First-principles data

HSE gives the complex formed by silicon-site scandium and silicon-site vanadium in 4H-SiC (space group P63mc) (most favourable atomic arrangement for each defect charge) (remark: its two charges lie on unlike sites or axes; not checked against measurements) a thermodynamic transition level ε(0/-1) relative to the valence band maximum at a hydrostatic volumetric strain of -1.5% of 1.696 eV, a thermodynamic transition level ε(0/-1) relative to the valence band maximum at a hydrostatic volumetric strain of +1.5% of 1.598 eV, a (0/-1) charge transition level above the VBM at -2% biaxial strain in the (001) plane of 1.629 eV, a (0/-1) charge transition level above the VBM at +2% biaxial strain in the (001) plane of 1.487 eV, a Fermi level above EV at which the stable charge state changes between 0 and -1, for the lowest-energy defect orientation at -1% strain under uniaxial stress along [100] of 1.576 eV and a Fermi level above EV at which the stable charge state changes between 0 and -1, for the lowest-energy defect orientation at +1% strain under uniaxial stress along [100] of 1.582 eV.
HSE gives the complex formed by zirconium-site germanium and zirconium-site germanium in monoclinic ZrO2 (most favourable atomic arrangement for each defect charge) (remark: not checked against measurements) a thermodynamic transition level ε(0/-2) relative to the valence band maximum at a hydrostatic volumetric strain of -1.5% of 3.884 eV, a thermodynamic transition level ε(0/-2) relative to the valence band maximum at a hydrostatic volumetric strain of +1.5% of 3.717 eV, a (0/-2) charge transition level above the VBM at -2% biaxial strain in the (001) plane of 4.162 eV, a (0/-2) charge transition level above the VBM at +2% biaxial strain in the (001) plane of 3.537 eV, a (0/-2) charge transition level above the VBM at -1% strain under uniaxial stress along [100] of 3.853 eV and a (0/-2) charge transition level above the VBM at +1% strain under uniaxial stress along [100] of 3.731 eV.
HSE gives the complex formed by gallium-site lithium and gallium-site zinc in β-Ga2O3 (most favourable atomic arrangement for each defect charge) (remark: the pair may not be bound; the supercell may bias an open shell's anisotropy; its two charges lie on unlike sites or axes; not checked against measurements) a thermodynamic transition level ε(-1/-2) relative to the valence band maximum at a hydrostatic volumetric strain of -1.5% of 1.827 eV, a thermodynamic transition level ε(-1/-2) relative to the valence band maximum at a hydrostatic volumetric strain of +1.5% of 1.853 eV, a (-1/-2) charge transition level above the VBM at -2% biaxial strain in the (001) plane of 1.641 eV, a (-1/-2) charge transition level above the VBM at +2% biaxial strain in the (001) plane of 1.876 eV, a (-1/-2) charge transition level above the VBM at -1% strain under uniaxial stress along [100] of 1.751 eV and a (-1/-2) charge transition level above the VBM at +1% strain under uniaxial stress along [100] of 1.923 eV.
HSE gives S on Ge's site next to interstitial F in diamond-cubic Ge (space group Fd-3m) (in its lowest form at each charge) a thermodynamic transition level ε(+1/-1) relative to the valence band maximum at a hydrostatic volumetric strain of -1.5% of 0.716 eV, a (+1/-1) transition level above the valence band maximum under -2% biaxial (001) in-plane strain, for the lowest-energy orientation of 0.565 eV and a Fermi level above EV at which the stable charge state changes between +1 and -1, for the lowest-energy defect orientation at -1% strain under uniaxial stress along [110] of 0.618 eV.
HSE gives tin-site cadmium in tetragonal rutile SnO2 (most favourable atomic arrangement for each defect charge) (remark: the supercell may bias an open shell's anisotropy; not checked against measurements) a thermodynamic transition level ε(-1/-2) relative to the valence band maximum at a hydrostatic volumetric strain of -1.5% of 1.415 eV, a thermodynamic transition level ε(-1/-2) relative to the valence band maximum at a hydrostatic volumetric strain of +1.5% of 1.263 eV, a (-1/-2) charge transition level above the VBM at -2% biaxial strain in the (001) plane of 1.557 eV, a (-1/-2) charge transition level above the VBM at +2% biaxial strain in the (001) plane of 1.296 eV, a (-1/-2) charge transition level above the VBM at -1% strain under uniaxial stress along [100] of 1.345 eV and a (-1/-2) charge transition level above the VBM at +1% strain under uniaxial stress along [100] of 1.319 eV.
HSE predicts that Sc on Ge's site in rutile GeO2 (space group P42/mnm) (in its lowest form at each charge) (remark: the supercell may bias an open shell's anisotropy; not checked against measurements) has a thermodynamic transition level ε(0/-1) relative to the valence band maximum at a hydrostatic volumetric strain of -1.5% of 0.229 eV, a thermodynamic transition level ε(0/-1) relative to the valence band maximum at a hydrostatic volumetric strain of +1.5% of 0.260 eV, a (0/-1) charge transition level above the VBM at -2% biaxial strain in the (001) plane of 0.231 eV, a (0/-1) charge transition level above the VBM at +2% biaxial strain in the (001) plane of 0.281 eV, a (0/-1) charge transition level above the VBM at -1% strain under uniaxial stress along [100] of 0.248 eV and a (0/-1) charge transition level above the VBM at +1% strain under uniaxial stress along [100] of 0.254 eV.
HSE predicts that the complex formed by hafnium-site yttrium and an oxygen monovacancy in ferroelectric orthorhombic HfO2 (most favourable atomic arrangement for each defect charge) (remark: the supercell may bias an open shell's anisotropy; not checked against measurements) has a thermodynamic transition level ε(+1/0) relative to the valence band maximum at a hydrostatic volumetric strain of -1.5% of 3.867 eV, a thermodynamic transition level ε(+1/0) relative to the valence band maximum at a hydrostatic volumetric strain of +1.5% of 3.910 eV, a (+1/0) charge transition level above the VBM at -2% biaxial strain in the (001) plane of 3.871 eV, a (+1/0) charge transition level above the VBM at +2% biaxial strain in the (001) plane of 3.901 eV, a (+1/0) charge transition level above the VBM at -1% strain under uniaxial stress along [100] of 3.870 eV and a (+1/0) charge transition level above the VBM at +1% strain under uniaxial stress along [100] of 3.907 eV.
HSE gives the complex formed by aluminum-site scandium and aluminum-site titanium in wurtzite AlN (most favourable atomic arrangement for each defect charge) (remark: its two charges lie on unlike sites or axes; not checked against measurements) a thermodynamic transition level ε(0/-1) relative to the valence band maximum at a hydrostatic volumetric strain of -1.5% of 4.810 eV, a thermodynamic transition level ε(0/-1) relative to the valence band maximum at a hydrostatic volumetric strain of +1.5% of 4.734 eV, a (0/-1) charge transition level above the VBM at -2% biaxial strain in the (001) plane of 5.094 eV, a (0/-1) charge transition level above the VBM at +2% biaxial strain in the (001) plane of 4.446 eV, a Fermi level above EV at which the stable charge state changes between 0 and -1, for the lowest-energy defect orientation at -1% strain under uniaxial stress along [100] of 4.839 eV and a Fermi level above EV at which the stable charge state changes between 0 and -1, for the lowest-energy defect orientation at +1% strain under uniaxial stress along [100] of 4.723 eV.
HSE predicts that the complex formed by calcium-site lanthanum and calcium-site lanthanum in fluorite CaF2 (most favourable atomic arrangement for each defect charge) (remark: the pair may not be bound; the supercell may bias an open shell's anisotropy; not checked against measurements) has a thermodynamic transition level ε(+2/+1) relative to the valence band maximum at a hydrostatic volumetric strain of -1.5% of 7.638 eV, a thermodynamic transition level ε(+2/+1) relative to the valence band maximum at a hydrostatic volumetric strain of +1.5% of 7.670 eV, a (+2/+1) transition level above the valence band maximum under -2% biaxial (001) in-plane strain, for the lowest-energy orientation of 7.497 eV, a (+2/+1) transition level above the valence band maximum under +2% biaxial (001) in-plane strain, for the lowest-energy orientation of 7.551 eV, a Fermi level above EV at which the stable charge state changes between +2 and +1, for the lowest-energy defect orientation at -1% strain under uniaxial stress along [110] of 7.621 eV and a Fermi level above EV at which the stable charge state changes between +2 and +1, for the lowest-energy defect orientation at +1% strain under uniaxial stress along [110] of 7.638 eV.
HSE predicts that the complex formed by magnesium-site lithium and magnesium-site lithium in periclase (MgO) (most favourable atomic arrangement for each defect charge) (remark: the supercell may bias an open shell's anisotropy; not checked against measurements) has a thermodynamic transition level ε(0/-1) relative to the valence band maximum at a hydrostatic volumetric strain of -1.5% of 0.589 eV, a thermodynamic transition level ε(0/-1) relative to the valence band maximum at a hydrostatic volumetric strain of +1.5% of 0.602 eV, a (0/-1) transition level above the valence band maximum under -2% biaxial (001) in-plane strain, for the lowest-energy orientation of 0.556 eV, a (0/-1) transition level above the valence band maximum under +2% biaxial (001) in-plane strain, for the lowest-energy orientation of 0.611 eV, a Fermi level above EV at which the stable charge state changes between 0 and -1, for the lowest-energy defect orientation at -1% strain under uniaxial stress along [110] of 0.569 eV and a Fermi level above EV at which the stable charge state changes between 0 and -1, for the lowest-energy defect orientation at +1% strain under uniaxial stress along [110] of 0.588 eV.
HSE predicts that the complex formed by aluminum-site carbon and aluminum-site germanium in alpha-Al2O3 (space group R-3c) (most favourable atomic arrangement for each defect charge) (remark: the supercell may bias an open shell's anisotropy; not checked against measurements) has a thermodynamic transition level ε(+2/+1) relative to the valence band maximum at a hydrostatic volumetric strain of -1.5% of 4.332 eV, a thermodynamic transition level ε(+2/+1) relative to the valence band maximum at a hydrostatic volumetric strain of +1.5% of 4.474 eV, a (+2/+1) charge transition level above the VBM at -2% biaxial strain in the (001) plane of 4.147 eV, a (+2/+1) charge transition level above the VBM at -1% strain under uniaxial stress along [100] of 4.358 eV and a (+2/+1) charge transition level above the VBM at +1% strain under uniaxial stress along [100] of 4.410 eV.
HSE gives Ir on Ga's site in zinc-blende GaP (space group F-43m) (in its lowest form at each charge) (remark: the spin is unsure; not checked against measurements) a thermodynamic transition level ε(+1/0) relative to the valence band maximum at a hydrostatic volumetric strain of -1.5% of 0.632 eV, a thermodynamic transition level ε(+1/0) relative to the valence band maximum at a hydrostatic volumetric strain of +1.5% of 0.671 eV, a (+1/0) transition level above the valence band maximum under -2% biaxial (001) in-plane strain, for the lowest-energy orientation of 0.502 eV, a (+1/0) transition level above the valence band maximum under +2% biaxial (001) in-plane strain, for the lowest-energy orientation of 0.464 eV, a Fermi level above EV at which the stable charge state changes between +1 and 0, for the lowest-energy defect orientation at -1% strain under uniaxial stress along [110] of 0.570 eV and a Fermi level above EV at which the stable charge state changes between +1 and 0, for the lowest-energy defect orientation at +1% strain under uniaxial stress along [110] of 0.570 eV.
HSE predicts that the complex formed by phosphorus-site carbon and a phosphorus-on-indium antisite in zinc-blende InP (most favourable atomic arrangement for each defect charge) has a thermodynamic transition level ε(+1/0) relative to the valence band maximum at a hydrostatic volumetric strain of -1.5% of 1.319 eV, a thermodynamic transition level ε(+1/0) relative to the valence band maximum at a hydrostatic volumetric strain of +1.5% of 1.250 eV, a (+1/0) transition level above the valence band maximum under -2% biaxial (001) in-plane strain, for the lowest-energy orientation of 1.219 eV, a (+1/0) transition level above the valence band maximum under +2% biaxial (001) in-plane strain, for the lowest-energy orientation of 1.064 eV, a Fermi level above EV at which the stable charge state changes between +1 and 0, for the lowest-energy defect orientation at -1% strain under uniaxial stress along [110] of 1.219 eV and a Fermi level above EV at which the stable charge state changes between +1 and 0, for the lowest-energy defect orientation at +1% strain under uniaxial stress along [110] of 1.216 eV.
HSE predicts that the complex formed by a gallium-on-arsenic antisite and arsenic-site oxygen in ZB GaAs (most favourable atomic arrangement for each defect charge) (remark: the spin is unsure) has a thermodynamic transition level ε(+1/0) relative to the valence band maximum at a hydrostatic volumetric strain of -1.5% of 0.296 eV, a thermodynamic transition level ε(+1/0) relative to the valence band maximum at a hydrostatic volumetric strain of +1.5% of 0.340 eV, a (+1/0) transition level above the valence band maximum under -2% biaxial (001) in-plane strain, for the lowest-energy orientation of 0.245 eV and a Fermi level above EV at which the stable charge state changes between +1 and 0, for the lowest-energy defect orientation at +1% strain under uniaxial stress along [110] of 0.304 eV.
HSE gives Si on B's site next to a vacancy of B in BN (space group F-43m) (in its lowest form at each charge) (remark: not checked against measurements) a thermodynamic transition level ε(-1/-2) relative to the valence band maximum at a hydrostatic volumetric strain of -1.5% of 3.013 eV, a thermodynamic transition level ε(-1/-2) relative to the valence band maximum at a hydrostatic volumetric strain of +1.5% of 2.937 eV, a (-1/-2) transition level above the valence band maximum under -2% biaxial (001) in-plane strain, for the lowest-energy orientation of 2.959 eV, a (-1/-2) transition level above the valence band maximum under +2% biaxial (001) in-plane strain, for the lowest-energy orientation of 2.721 eV, a Fermi level above EV at which the stable charge state changes between -1 and -2, for the lowest-energy defect orientation at -1% strain under uniaxial stress along [110] of 2.975 eV and a Fermi level above EV at which the stable charge state changes between -1 and -2, for the lowest-energy defect orientation at +1% strain under uniaxial stress along [110] of 2.907 eV.
HSE gives Hf on Si's site next to Mg on Si's site in α-quartz SiO2 (space group P3221) (in its lowest form at each charge) (remark: the pair may not be bound; the supercell may bias an open shell's anisotropy; depends on the cell's size; not checked against measurements) a thermodynamic transition level ε(-1/-2) relative to the valence band maximum at a hydrostatic volumetric strain of -1.5% of 3.571 eV, a thermodynamic transition level ε(-1/-2) relative to the valence band maximum at a hydrostatic volumetric strain of +1.5% of 3.539 eV, a (-1/-2) charge transition level above the VBM at -2% biaxial strain in the (001) plane of 3.544 eV, a (-1/-2) charge transition level above the VBM at +2% biaxial strain in the (001) plane of 3.540 eV, a Fermi level above EV at which the stable charge state changes between -1 and -2, for the lowest-energy defect orientation at -1% strain under uniaxial stress along [100] of 3.537 eV and a Fermi level above EV at which the stable charge state changes between -1 and -2, for the lowest-energy defect orientation at +1% strain under uniaxial stress along [100] of 3.547 eV.
HSE gives the complex formed by oxygen-site nitrogen and hafnium-site scandium in ordered Hf0.5Zr0.5O2 (space group Pc) (chemically ordered alloy, most stable configuration at every charge state) (remark: the supercell may bias an open shell's anisotropy; its two charges lie on unlike sites or axes; not checked against measurements) a thermodynamic transition level ε(+1/0) relative to the valence band maximum at a hydrostatic volumetric strain of -1.5% of 2.065 eV, a thermodynamic transition level ε(+1/0) relative to the valence band maximum at a hydrostatic volumetric strain of +1.5% of 2.079 eV, a (+1/0) charge transition level above the VBM at -2% biaxial strain in the (001) plane of 2.045 eV, a (+1/0) charge transition level above the VBM at -1% strain under uniaxial stress along [100] of 2.036 eV and a (+1/0) charge transition level above the VBM at +1% strain under uniaxial stress along [100] of 2.100 eV.
HSE gives vanadium (V, which isn't a vacancy) on Y's site in cubic Y2O3 (space group Ia-3) (in its lowest form at each charge) (remark: the supercell may bias an open shell's anisotropy; a doubtful electronic state; not checked against measurements) a thermodynamic transition level ε(0/-1) relative to the valence band maximum at a hydrostatic volumetric strain of -1.5% of 4.223 eV, a thermodynamic transition level ε(0/-1) relative to the valence band maximum at a hydrostatic volumetric strain of +1.5% of 4.016 eV, a (0/-1) transition level above the valence band maximum under -2% biaxial (001) in-plane strain, for the lowest-energy orientation of 4.233 eV, a (0/-1) transition level above the valence band maximum under +2% biaxial (001) in-plane strain, for the lowest-energy orientation of 3.940 eV, a Fermi level above EV at which the stable charge state changes between 0 and -1, for the lowest-energy defect orientation at -1% strain under uniaxial stress along [110] of 4.151 eV and a Fermi level above EV at which the stable charge state changes between 0 and -1, for the lowest-energy defect orientation at +1% strain under uniaxial stress along [110] of 4.085 eV.
HSE gives the complex formed by oxygen-site fluorine and zirconium-site yttrium in zircon-type ZrSiO4 (most favourable atomic arrangement for each defect charge) (remark: the supercell may bias an open shell's anisotropy; not checked against measurements) a thermodynamic transition level ε(+1/0) relative to the valence band maximum at a hydrostatic volumetric strain of -1.5% of 0.002 eV, a thermodynamic transition level ε(+1/0) relative to the valence band maximum at a hydrostatic volumetric strain of +1.5% of 0.044 eV, a (+1/0) charge transition level above the VBM at +2% biaxial strain in the (001) plane of 0.065 eV, a Fermi level above EV at which the stable charge state changes between +1 and 0, for the lowest-energy defect orientation at -1% strain under uniaxial stress along [100] of 0.027 eV and a Fermi level above EV at which the stable charge state changes between +1 and 0, for the lowest-energy defect orientation at +1% strain under uniaxial stress along [100] of 0.039 eV.